DFT results

According to transition-state theory on HSE06-D3(BJ)//r2SCAN+rVV10 with a ωB97M-V cluster correction, the etch step (*O)SiF3 + CH2F2(g) → *OCH2F + SiF4(g) (CH2F2 breaking the last Si-O back bond; once the site has reacted with 2 HF) on a-SiO2 surface with OH coverage of 4.1 nm⁻² (four-coordinate Si site, Si-F = 1.56/1.57/1.57 Å and Si-O = 1.60 Å in the initial state, 1.60 Å bond dissociates, 1.45 nm² periodic cell) (remark: r2SCAN+rVV10 missed its lab check on barriers; one patch of a glass that a learned potential made; one site of one small amorphous model; the surface is metastable, as it has a lower form) has a log10 of the rate of passage through the TS in s⁻¹ per free site from the gas-phase reactant at 1 Torr and 25 °C of -29.7, a log10 of the rate of passage through the TS in s⁻¹ per free site from the gas-phase reactant at 1 Torr and 250 °C of -16.5, a log10 of the rate of passage through the TS in s⁻¹ per free site from the gas-phase reactant at 1 Torr and 600 °C of -9.2, a log10 of the elementary-step rate constant in s⁻¹ from the adsorbed state at T = 25 °C of -23.5, a log10 of the elementary-step rate constant in s⁻¹ from the adsorbed state at T = 250 °C of -8.6 and a log10 of the elementary-step rate constant in s⁻¹ from the adsorbed state at T = 600 °C of -0.6.

According to transition-state theory on rev-vdW-DF2//r2SCAN+rVV10, the reaction SnH4(g) → SnH3* + H* (dissociative adsorption) at the two atoms of one dimer (bare Si and bare Si) on clean Si(001)-2x1 (2.36 nm² supercell) (remark: r2SCAN+rVV10 missed its lab check on barriers; a barrierless path may exist) has a log rate (base 10, s⁻¹ per free site) with the gas at 1 Torr as the initial state, at 1000 °C of 4.3, a log10 k_ads→TS (k in s⁻¹) at 400 °C of 11.9, a log10 k_ads→TS (k in s⁻¹) at 600 °C of 11.9, a log10 k_ads→TS (k in s⁻¹) at 800 °C of 11.9 and a log10 k_ads→TS (k in s⁻¹) at 1000 °C of 12.0.

According to transition-state theory on r2SCAN+rVV10, the etch step H2O2(g) → H2O (near the surface, with no covalent bond to it) + O (on its neighbour Si and a further Si), with the surface's Si-Si parted (the first reaction of H2O2 near the Ge-Si back bond of (*Si)2(*SiH)GeH) on H-terminated Si0.5Ge0.5(100)-(2×1) surface with one H per dimer atom (at a site where one Si atom starts bonded to Si at 2.35, Ge at 2.38, Ge at 2.40, Ge at 2.41 Å, 1.22 nm² cell) (remark: this method missed its lab check on barriers; another bond may react more easily; one random arrangement of the alloy) has a lg(r/s⁻¹) per free surface site at 25 °C, starting from the gas at a pressure of 1 Torr of -2.6, a lg(r/s⁻¹) per free surface site at 250 °C, starting from the gas at a pressure of 1 Torr of -0.5, a lg(r/s⁻¹) per free surface site at 600 °C, starting from the gas at a pressure of 1 Torr of 0.9, a log10 k_ads→TS (s⁻¹) at 25 °C, adsorbed state as reactant of 2.6, a log10 k_ads→TS (s⁻¹) at 250 °C, adsorbed state as reactant of 6.6 and a log10 k_ads→TS (s⁻¹) at 600 °C, adsorbed state as reactant of 8.7.

According to transition-state theory on rev-vdW-DF2//r2SCAN+rVV10, the etch step (*N)3Si(NH2) + HF(g) → (*N)2SiF(NH2) + *NH (HF breaking the Si-N back bond) on a-Si3N4 with 4.3 NH2/nm² and 4.3 NH/nm² (initial d(Si-N) = 1.73, 1.73, 1.79, 1.79 Å at the reacting Si, 1.79 Å bond broken, cell area 1.16 nm²) (remark: r2SCAN+rVV10 missed its lab check on barriers; its edge-sharing tetrahedra may be unusually reactive; one patch of a glass that a learned potential made; one site of one small amorphous model; the surface is metastable, as it has a lower form) has a log10 of the rate of passage through the TS in s⁻¹ per free site from the gas-phase reactant at 1 Torr and 250 °C of 2.5, a log10 of the rate of passage through the TS in s⁻¹ per free site from the gas-phase reactant at 1 Torr and 600 °C of 2.3, a log10 of the elementary-step rate constant in s⁻¹ from the adsorbed state at T = 25 °C of 1.0, a log10 of the elementary-step rate constant in s⁻¹ from the adsorbed state at T = 250 °C of 5.5 and a log10 of the elementary-step rate constant in s⁻¹ from the adsorbed state at T = 600 °C of 7.8.

According to transition-state theory on rev-vdW-DF2//r2SCAN+rVV10, the etch step (*Ge)2(*GeH)GeF + HF(g) → (*Ge)(*GeH)GeF2 + *GeH (HF breaking the Ge-Ge back bond) on H-terminated Ge(100)-(2×1) (one H per dimer atom) (cell area 1.28 nm²) (remark: r2SCAN+rVV10 missed its lab check on barriers) has a log10 of the rate of passage through the TS in s⁻¹ per free site from the gas-phase reactant at 1 Torr and 25 °C of -15.0, a log10 of the rate of passage through the TS in s⁻¹ per free site from the gas-phase reactant at 1 Torr and 250 °C of -7.4, a log10 of the rate of passage through the TS in s⁻¹ per free site from the gas-phase reactant at 1 Torr and 600 °C of -3.2, a log10 of the elementary-step rate constant in s⁻¹ from the adsorbed state at T = 25 °C of -13.1, a log10 of the elementary-step rate constant in s⁻¹ from the adsorbed state at T = 250 °C of -2.3 and a log10 of the elementary-step rate constant in s⁻¹ from the adsorbed state at T = 600 °C of 3.5.

At the transition-state theory on HSE06-D3(BJ)//r2SCAN+rVV10 level, the reaction O-InMe2* + H2O → O-InMe(OH)* + CH4 (co-reactant's ligand exchange; following O-H* + InMe3 → O-InMe2* + CH4; the grafted In is bonded to one O and one OH of the surface) on hydroxylated In2O3 (bixbyite) (111), 3.4 bridging OH/nm^2 (1.78 nm² supercell) (remark: r2SCAN+rVV10 missed its lab check on barriers; a higher saddle may lie on the way; the barrier may be largely the molecule's release from another site) shows a log rate (base 10, s⁻¹ per free site) with the gas at 1 Torr as the initial state, at 200 °C of -3.2, a log rate (base 10, s⁻¹ per free site) with the gas at 1 Torr as the initial state, at 300 °C of -2.2, a log rate (base 10, s⁻¹ per free site) with the gas at 1 Torr as the initial state, at 400 °C of -1.5, a log10 k_ads→TS (k in s⁻¹) at 100 °C of -6.8, a log10 k_ads→TS (k in s⁻¹) at 200 °C of -2.5 and a log10 k_ads→TS (k in s⁻¹) at 300 °C of 0.3.

At the transition-state theory on rev-vdW-DF2//r2SCAN+rVV10 level, the reaction N-AlMe(OiPr)* + NH3 → N-Al(NH2)(OiPr)* + CH4 (co-reactant's ligand exchange; following N-H* + AlMe2(OiPr) → N-AlMe(OiPr)* + CH4; the grafted Al is bonded to one N and one NH2 of the surface) on AlN(10-10), with one NH2 on each top Al and one H on each top N (0.93 nm² cell) (remark: r2SCAN+rVV10 missed its lab check on barriers; a lower path may exist) shows a log rate (base 10, s⁻¹ per free site) with the gas at 1 Torr as the initial state, at 100 °C of -19.4, a log rate (base 10, s⁻¹ per free site) with the gas at 1 Torr as the initial state, at 200 °C of -14.6, a log rate (base 10, s⁻¹ per free site) with the gas at 1 Torr as the initial state, at 300 °C of -11.4, a log rate (base 10, s⁻¹ per free site) with the gas at 1 Torr as the initial state, at 400 °C of -9.1, a log10 k_ads→TS (k in s⁻¹) at 100 °C of -13.9 and a log10 k_ads→TS (k in s⁻¹) at 200 °C of -8.1.

At the transition-state theory on HSE06-D3(BJ)//r2SCAN+rVV10 with a ωB97M-V cluster correction level, the etch step (*C)SiH3 + H(g) → *C• + SiH4(g) (H• breaking the last Si-C back bond, from the Si side; once the site has reacted with 2 H2) on H/4H-SiC(0001) at a coverage of one H on every surface Si site (cell area 0.98 nm²) (remark: r2SCAN+rVV10 missed its lab check on barriers; a lower path may exist; on the hexagonally stacked one of this polytype's two terraces; other bonds change too; semilocal DFT tends to lower or remove radicals' barriers) shows a log10 of the rate of passage through the TS in s⁻¹ per free site from the gas-phase reactant at 1 Torr and 25 °C of -2.1, a log10 of the rate of passage through the TS in s⁻¹ per free site from the gas-phase reactant at 1 Torr and 250 °C of 1.2 and a log10 of the rate of passage through the TS in s⁻¹ per free site from the gas-phase reactant at 1 Torr and 600 °C of 2.9.